According to PBEsol on r²SCAN geometries, one impact of a neutral 35 eV Ar atom on single WS2 sheet (θin = 0°, aimed 0.1 Å from the topmost atom, here S, along a line 0.10 Å from S in the top level and 1.73 Å from W 1.6 Å below the top level, surface at 0 K) (remark: not checked against measurements; one trajectory, not a mean) has a post-impact energy of the relaxed slab and all species leaving it, kinetic energy excluded, with respect to the original slab and the isolated projectile of 12.84 eV.
At the harmonic transition-state theory on optB88-vdW//rev-vdW-DF2 level, the reaction Ru(CH3)Cp(CO)2* → RuCp(CO)2* + CH3* on Ru(0001) precovered with 6.3 CH3 per nm² (slab area 1.59 × 10⁻¹⁴ cm² per cell) (remark: the same calculation in rev-vdW-DF2 missed its lab check on clean surfaces' barriers; the layer rearranges into a higher form than its reference, and a lower one may exist; the search may have missed a lower arrangement of the layer; any barrier to entering the layer is left out; may be too fast, as any rise to the separated fragments isn't counted) shows a common logarithm of the reaction probability per surface collision from the gas phase at 300 °C, layer blocking not included of -2.7.
According to r2SCAN, a Zn atom (bonded to 3 O; 2.55 Å from the defect) at interstitial H (charge -1; as a hydroxyl; nearest metals Zn at 2.5 Å, Zn at 2.6 Å, Ga at 2.6 Å, Zn at 2.7 Å and Zn at 3.0 Å) in amorphous 5:1:6 indium-gallium-zinc oxide (remark: such values missed their lab check; a learned potential made the glass; it may ionize in a larger cell; metals trap two of the electrons, and in HSE06 such forms are almost never as stable as charge +1; includes a lasting rearrangement of the glass) has a ⁶⁷Zn quadrupolar coupling constant C_Q of -13.7 MHz and an EFG asymmetry parameter η of 0.27.
According to PBEsol, a random distribution of F on the N sublattice of Ta2N (P-3m1) (12.1 defects per 100 lattice sites, i.e. 36% of the N sublattice) (remark: the lattice partly rebuilt itself on relaxing; a cell changed shape, which a film might not allow) has a typical F–F NN distance of 2.27 Å, a typical shortest F–N distance for each F atom of 2.68 Å, a typical shortest F–Ta distance for each F atom of 2.13 Å, a typical N–N NN distance of 3.02 Å, a typical shortest N–Ta distance for each N atom of 2.13 Å and a typical Ta–Ta NN distance of 2.78 Å.
At the CCSD(T) with measured sublimation enthalpies level, the reaction WO2Cl2(g) + 2 H2(g) + 2/3 NH3(g) → W(s) + 1/3 N2(g) + 2 HCl(g) + 2 H2O(g) shows a ΔHr at 298 K of 0.75 eV.
According to LDA, HfO2 in the polar orthorhombic Pca2_1 structure with Se substituted on 1.56% of the anion sites (zero stress, Hf32O63Se supercell, homogeneous polarization switching via the tetragonal phase) (remark: the same calculation in r2SCAN+rVV10 missed its lab check; the tetragonal structure is no minimum here, so the path may pass by others; real films switch at far lower fields) has a forward intrinsic coercive field (maximum-slope estimate from the switching path) of 17.1 MV/cm and an ideal coercive field from the steepest point of the switching energy profile, backward of 17.1 MV/cm.
At the HSE06 at r²SCAN's lattice level, Al_{La}–Hf_{La} in A-La2O3 (charge -1, C1 symmetry, local vibrational mode: the 2nd highest of 4 found about its light atoms) (remark: its lab check passed, but had no case like this) shows a harm. freq. of 684 cm-1.
At the BEEF-vdW on rescaled rev-vdW-DF2 geometries level, the NiAl(110) slab with one Zr atom substituted at the Al site 4.2 Å below its Al/Ni-terminated surface (remark: the same calculation in rev-vdW-DF2 missed its lab check on pure metals) shows a formation energy of substitutional Zr on the Al site (referenced to the elemental solids) of 1.06 eV.
At the rev-vdW-DF2//r²SCAN+rVV10 level, the reaction O(surface) + 2 HF(g) → 2 F(surface) + H2O(g) on fluorinated monoclinic HfO2(001) with a bridging F coverage of 7.6 per nm², in which 5.7 O per nm² have been replaced by 2 F each (periodic surface cell, 1.05 nm² in area) (remark: not checked against measurements; the starting surface has a lower form) shows a mean reaction energy between zero coverage and this coverage of -1.31 eV and an average reaction energy from 3.8 per nm² to this coverage of -0.75 eV.
According to RPBE, O diffusion along the coincidence interface of Ir(111) with O-terminated α-quartz SiO2(0001) (matched at 13:4 surface cells, rotated by 13.9°, SiO2 strained by -0.4% and -0.4%) (remark: the same calculation in r2SCAN missed its lab check; an idealized interface; metastable, as the host can rebuild around the defect) has a segregation energy from the Ir lattice interior, most stable bulk site as reference (negative = stable segregation) of -2.82 eV.
According to HSE06, Be_{Al}–Mg_{Al} in w-AlN (charge -1, spin 1/2, about Cs symmetry, nucleus: N with 1 Be at 1.85 Å and 3 Al at 1.87 to 1.88 Å, 2.77 Å from the atom with the most spin) has a smallest-magnitude principal value of the ¹⁴N hyperfine tensor of 6.53 MHz, an intermediate-magnitude principal value of the ¹⁴N hyperfine tensor of 6.61 MHz, a principal ¹⁴N hyperfine coupling constant of largest magnitude of 26.2 MHz and a part of the ¹⁴N hyperfine constant a_iso due to core-electron spin polarization of -6.33 MHz.
According to r²SCAN+rVV10//rev-vdW-DF2, Ir(Me-amd)(CO)2 adsorbed on Ir(111) precovered with 6.2 CN per nm² (1.61 nm² cell, Me-amd: N,N'-dimethylacetamidinate) (remark: the same calculation in rev-vdW-DF2 missed its lab check on clean surfaces; the layer rearranges into a higher form than its reference, and a lower one may exist; the search may have missed a lower arrangement of the layer) has an adsorption energy (negative values indicate binding) of -3.69 eV.
At the HSE06 ΔSCF level, a Si atom (bonded to 1 O at 1.60 Å and 3 Si at 2.33 to 2.53 Å; bonded to the added O; 0.5 Å into the Si from the interface) at a Si dangling bond (backed by three Si) with added O (charge -1; 0.1 Å into the amorphous HfO2 from the interface) in a stack of HfO2/Si(001) interface (remark: atoms' shifts narrowly missed their lab check; one small model of the interface; the frozen core made Si's shifts 12% too large in test molecules) shows a XPS binding-energy shift of Si 2p from the same atom's defect-free value of 0.35 eV.
At the r²SCAN on HSE06 geometries level, Ga_{Zr}–Ta_{Zr} in monoclinic ZrO2 (charge -1, spin 1/2, about C1 symmetry, nucleus: Ga with 6 O at 1.92 to 2.23 Å, part of the defect, 3.71 Å from the atom with the most spin) shows a nuclear quadrupole coupling constant (NQCC) of gallium-69 of 10.3 MHz and a spin density integrated over the atom's Voronoi cell of 0.002 electrons.
At the r²SCAN+rVV10 on rev-vdW-DF2 geometries level, an ordered monolayer of the alkyne C12H5F17 (R-C≡CH → RCC* + ½ H2, R = 1H,1H,2H,2H-perfluorodecyl) on bare Cu(100) (remark: this kind of calculation missed its lab check) shows an energetically most favorable coverage on a per-molecule basis (out of 2.25, 2.63 and 3.16) of 3.16 molecules/nm².
According to r2SCAN, Rh on Ta's site in TaSi2 (P6222) (remark: not checked against measurements) has a Rh impurity formation energy, referenced to bulk Rh and bulk Ta of 1.07 eV.